Simulation summary

compound & symmetry & case & functional & remark & result & measured \\
\hline
monoclinic La$_{7}$O$_{7}$(O$_{2}$)$_{4}$ & Cm, #8 & compare: mixture & BEEF-vdW & - & energy of formation ΔE$_{f}$ at the BEEF-vdW level -2.776 eV per atom; standard deviation σ$_{BEEF}$ of the formation energy E$_{f}$ 0.263 eV per atom; ensemble uncertainty of the reaction energy for formation from the competing phases 7 meV atom⁻¹; ensemble fraction with E < E(competing-phase mixture) 0.00 % & - \\
Heusler Fe$_{2}$TiAl & - & compare: mixture & BEEF-vdW & - & energy of formation ΔE$_{f}$ at the BEEF-vdW level -0.415 eV per atom; standard deviation σ$_{BEEF}$ of the formation energy E$_{f}$ 0.057 eV per atom; ensemble uncertainty of the reaction energy for formation from the competing phases 43 meV atom⁻¹; ensemble fraction with E < E(competing-phase mixture) 97 % & - \\
orthorhombic MgGaAlO$_{4}$ & Imma, #74 & compare: structure & BEEF-vdW & - & energy of formation ΔE$_{f}$ at the BEEF-vdW level -2.546 eV per atom; standard deviation σ$_{BEEF}$ of the formation energy E$_{f}$ 0.295 eV per atom; ensemble standard deviation of the energy relative to the lower-energy structure reported in its trial 22 meV atom⁻¹; proportion of the ensemble in which it is energetically favoured over the lower-lying structure from its trial report 6 % & - \\
cubic ZrTaOs$_{2}$ & Fm-3m, #225 & compare: mixture & BEEF-vdW & - & energy of formation ΔE$_{f}$ at the BEEF-vdW level -0.383 eV per atom; standard deviation σ$_{BEEF}$ of the formation energy E$_{f}$ 0.077 eV per atom; ensemble uncertainty of the reaction energy for formation from the competing phases 15 meV atom⁻¹; ensemble fraction with E < E(competing-phase mixture) 0.00 % & - \\
tetragonal Zr$_{2}$FeH$_{5}$ & P4/ncc, #130 & compare: mixture & BEEF-vdW & - & energy of formation ΔE$_{f}$ at the BEEF-vdW level -0.309 eV per atom; standard deviation σ$_{BEEF}$ of the formation energy E$_{f}$ 0.080 eV per atom; ensemble uncertainty of the reaction energy for formation from the competing phases 20 meV atom⁻¹; ensemble fraction with E < E(competing-phase mixture) 1 % & - \\
rhombohedral Y$_{6}$Hf$_{7}$P$_{14}$ & R-3, #148 & compare: mixture & BEEF-vdW & - & energy of formation ΔE$_{f}$ at the BEEF-vdW level -1.372 eV per atom; standard deviation σ$_{BEEF}$ of the formation energy E$_{f}$ 0.160 eV per atom; ensemble uncertainty of the reaction energy for formation from the competing phases 27 meV atom⁻¹; ensemble fraction with E < E(competing-phase mixture) 9 % & - \\
monoclinic UO$_{2}$(SO$_{4}$) & P2$_{1}$/c, #14 & compare: structure & BEEF-vdW & relaxed again to a volume 12% larger than its try's & energy of formation ΔE$_{f}$ at the BEEF-vdW level -2.155 eV per atom; standard deviation σ$_{BEEF}$ of the formation energy E$_{f}$ 0.175 eV per atom; ensemble standard deviation of the energy relative to the lower-energy structure reported in its trial 6 meV atom⁻¹; proportion of the ensemble in which it is energetically favoured over the lower-lying structure from its trial report 0.00 % & formation enthalpy -1845.6 kJ/mol (β, 298.15 K, solution calorimetry) \\
Tb4Ga13 & Im-3m & compare: mixture & BEEF-vdW & - & energy of formation ΔE$_{f}$ at the BEEF-vdW level -0.462 eV per atom; standard deviation σ$_{BEEF}$ of the formation energy E$_{f}$ 0.093 eV per atom; ensemble uncertainty of the reaction energy for formation from the competing phases 10 meV atom⁻¹; ensemble fraction with E < E(competing-phase mixture) 0.00 % & - \\
cubic Ta$_{3}$Ni$_{2}$Si & Fd-3m, #227 & compare: mixture & BEEF-vdW & - & energy of formation ΔE$_{f}$ at the BEEF-vdW level -0.391 eV per atom; standard deviation σ$_{BEEF}$ of the formation energy E$_{f}$ 0.098 eV per atom; ensemble uncertainty of the reaction energy for formation from the competing phases 17 meV atom⁻¹; ensemble fraction with E < E(competing-phase mixture) 0.00 % & - \\
orthorhombic Cu$_{3}$Ge & - & compare: elements & BEEF-vdW & - & energy of formation ΔE$_{f}$ at the BEEF-vdW level 0.014 eV per atom; standard deviation σ$_{BEEF}$ of the formation energy E$_{f}$ 0.088 eV per atom & - \\
rhombohedral Y$_{2}$TeSe & R-3m, #166 & compare: structure & BEEF-vdW & - & energy of formation ΔE$_{f}$ at the BEEF-vdW level -1.522 eV per atom; standard deviation σ$_{BEEF}$ of the formation energy E$_{f}$ 0.175 eV per atom; ensemble standard deviation of the energy relative to the lower-energy structure reported in its trial 10 meV atom⁻¹; proportion of the ensemble in which it is energetically favoured over the lower-lying structure from its trial report 0.00 % & - \\
BeAl2SnN4 & Pmn21 & compare: mixture & BEEF-vdW & - & energy of formation ΔE$_{f}$ at the BEEF-vdW level -0.814 eV per atom; standard deviation σ$_{BEEF}$ of the formation energy E$_{f}$ 0.255 eV per atom; ensemble uncertainty of the reaction energy for formation from the competing phases 45 meV atom⁻¹; ensemble fraction with E < E(competing-phase mixture) 1 % & - \\
PrC12Br2 & C2/m & compare: mixture & BEEF-vdW & - & energy of formation ΔE$_{f}$ at the BEEF-vdW level -0.325 eV per atom; standard deviation σ$_{BEEF}$ of the formation energy E$_{f}$ 0.023 eV per atom; ensemble uncertainty of the reaction energy for formation from the competing phases 6 meV atom⁻¹; ensemble fraction with E < E(competing-phase mixture) 0.00 % & - \\
Ta9In3N4 & P63/mcm & compare: mixture & BEEF-vdW & - & energy of formation ΔE$_{f}$ at the BEEF-vdW level -0.561 eV per atom; standard deviation σ$_{BEEF}$ of the formation energy E$_{f}$ 0.115 eV per atom; ensemble uncertainty of the reaction energy for formation from the competing phases 18 meV atom⁻¹; ensemble fraction with E < E(competing-phase mixture) 0.00 % & - \\